[DFT (PBEsol)] (1 0 0) Co₃Pt₄Ni surface (I4/mmm), 9.4-Å-thick slab: calculated VBM–CBM gap = 0.00 eV
[DFT-LDA] Ti₃VMn₄ (P4/mmm) (remark: doubtful: the average over energy may be far from the value at the Fermi level itself, and can even change the other way): near-Fermi-level density of states (DOS, window half-width ≈ 0.4 eV) = 0.995 states/eV per atom
[optPBE-vdW] LaOAt, neutral At vacancy in a sheet, 24-atom cell (remark: doubtful): electron affinity χ = 3.29 eV
[DFT (r2SCAN)] YNbNi₂Sn₂ (R3m): calculated maximum bandgap in the neighbourhood of the Fermi energy = 0.478 eV, calculated electronic gap between occupied and empty levels = 0.478 eV
[DFT-LDA] L12 Fe₃Pt, point defect Ir_Pt, substitution level 1/8: near-Fermi-level density of states (DOS, window half-width ≈ 0.4 eV) = 1.392 states/eV per atom, spin polarization P close to the Fermi level = -26.23 %, net μ_spin per cell = 63.64 Bohr magnetons, maximum spin magnetic moment on a single atom = 2.530 Bohr magnetons
[PET-OMat-S (machine-learned potential)] (1 0 0) KH₂MnPO₅ surface (Pmn2₁), 5.7-Å-thick slab (remark: not the ground state): surface energy γ = 0.39 J/m2
[hybrid DFT (HSE06)] tetragonal TlS (I4/mcm), (100) surface, 7.7 Å film: calculated direct gap Eg,dir = 2.131 eV [measured: TlS (TlS II, α-NaFeO2 type, R-3m): optical gap 1.0 eV (298 K, metastable high-pressure phase, measured at ambient pressure; approximate, ±0.1 eV, optical absorption)]
[r2SCAN+rVV10] Co₂VGe₂ (I4/mmm): net magnetization = 0.60 Bohr magnetons per atom
[DFT (PBEsol)] TiCu3Zn4 (P4/mmm), neutral Zn-on-Ti antisite, 32-atom cell, from the pure elements: E_f = 0.66 eV
[hybrid DFT (HSE06)] Sc₂FeC₂ (C2/m), point defect Ru_Fe, substitution level 1/6: near-Fermi-level density of states (DOS, window half-width ≈ 0.4 eV) = 0.265 states/eV per atom, spin polarization P close to the Fermi level = -11.38 %, net μ_spin per cell = 8.367 Bohr magnetons, maximum spin magnetic moment on a single atom = 2.261 Bohr magnetons
[HSE12s] TaNbW₂C₃ (R3m), neutral point defect V_W (3-fold site), 28-atom supercell: near-Fermi-level density of states (DOS, window half-width ≈ 0.4 eV) = 0.302 states/eV per atom
[DFT (r2SCAN)] LaZnSi (I4̄m2): near-Fermi-level density of states (DOS, window half-width ≈ 0.2 eV) = 0.576 states/eV per atom
[optB88-vdW] NbWSe₃Te (P3m1), point defect Sb_Te (site 2 of 2), substitution level 1/6: near-Fermi-level density of states (DOS, window half-width ≈ 0.4 eV) = 0.559 states/eV per atom
[DFT (PBEsol)] TaNbW6 (Imm2), (010) surface, 6.7 Å film: surface energy γ = 3.50 J/m2
[DFT (PBEsol)] InAl₂P₂As (I4̄m2): elastic modulus C13 = 57.76 GPa, elastic modulus C33 = 108.2 GPa, elastic modulus C44 = 50.47 GPa, polycrystalline Poisson's ratio ν (Hill average) = 0.280, Vickers hardness predicted by an empirical model = 5.843 GPa, aggregate compressional wave velocity VP = 5.841 km/s
[MACE-MPA-0 (machine-learned potential)] Mg3Pd (P63cm), neutral Pd vacancy, 24-atom cell, Mg-rich: E_f = 0.57 eV
[Stillinger-Weber (force field)] (0 1 0) ordered CdS₀.₅Te₀.₅ surface (Pmc2₁), 22.5-Å-thick slab: surface energy γ = 0.56 J/m2
[DFT (r2SCAN)] NaVO2F2 (P21), K substituting for Na, 1 in 4: substitutional energy = 0.02 eV
[HSE06+D3] LiCN4H2O (P-1): unit-cell edge length a = 3.365 Å, length of lattice vector b = 7.309 Å, cell length c = 7.417 Å, theoretical density = 1.732 g/cc, ⟨dNN⟩ = 1.282 Å, average interlayer spacing = 7.354 Å
[r2SCAN+rVV10] (101̄0) Hf₃RhCo₂Al₃ surface (P6̄2m), 17.8-Å-thick slab: near-Fermi-level density of states (DOS, window half-width ≈ 0.2 eV) = 0.657 states/eV per atom
[DFT (PBEsol)] (0 0 1) Lu₂Te₃ surface (Fddd), 6.3-Å-thick slab: electron affinity χ = 3.83 eV
[r2SCAN+D3(BJ)] ordered Hf₀.₅Zr₁.₅SnS₂Se₄ (Cm): theoretical density = 5.428 g/cc, ⟨dNN⟩ = 2.632 Å, unit-cell edge length a = 37.06 Å, length of lattice vector b = 3.749 Å, cell length c = 6.484 Å, β (conventional cell) = 100.1 deg
[hybrid DFT (HSE06)] Cd2SeTe (P4/nmm), (100) surface, 8.3 Å film (remark: doubtful: it includes the strain energy of another functional's geometry): surface energy γ = -0.02 J/m2
[DFT (r2SCAN)] (1 0 0) stannite Cu₂HgGeS₄ surface, 10.9-Å-thick slab: vacuum work function = 6.17 eV